{"formula": "Ti4NbC3N2", "sg": "R-3m, #166", "case": "vanadium replacing titanium (site 1 of 2), 1 in 16", "xc": "r2SCAN meta-GGA", "substitutional energy [eV]": 1.4}
{"formula": "LaGaAl3", "sg": "I4mm", "xc": "HISS", "density of states N(E) averaged over approximately EF ± 0.4 eV [states/eV per atom]": 0.387}
{"formula": "NbVC (niobium vanadium carbide)", "sg": "P3m1, #156", "case": "phosphorus replacing carbon (next to 6 V), 1 in 12", "xc": "PET-MAD-S 1.6 (machine-learned potential)", "substitutional energy [eV]": 0.7}
{"formula": "LaAg2Al2 intermetallic", "sg": "Cmme, #67", "case": "platinum replacing silver (4-fold site), 1 in 12", "xc": "HISS", "density of states N(E) averaged over approximately EF ± 0.4 eV [states/eV per atom]": 0.463}